Computed values

1. O24 P6 S1 Sr10 (P-3, No. 147): DFT (r2SCAN) average linear thermal expansivity at T = 300 K 11.6 ×10⁻⁶ K⁻¹, linear thermal expansivity α averaged over the range 300–1000 K 12.7 ×10⁻⁶ K⁻¹, fully quasi-harmonic thermal expansion coefficient at 300 K 12.3 ×10⁻⁶ K⁻¹, Grüneisen parameter γ at 300 K 1.30, (∂P/∂T)_V at 300 K 2.6 MPa/K, zero-point volume expansion 0.73 % of volume
2. Bi3Ga5O12 (Ia-3d): DFT (r2SCAN) high-frequency dielectric constant 4.99, ionic dielectric constant ε_ion 48.8, refractive index 2.23, double refraction 0.000, sub-gap reflectivity R 0.145, electronic polarizability 33.5 Å³ per formula unit
3. Mg3HgO4 (Cmmm): DFT (r2SCAN) Δa/a (%) per 1% ΔV/V 0.33, percentage b-axis strain at 1% volumetric strain 0.31, percent expansion of the c axis for 1% volume expansion 0.36
4. Ti3RuO8 (Immm): DFT (r2SCAN) formation energy per atom -2.75 eV per atom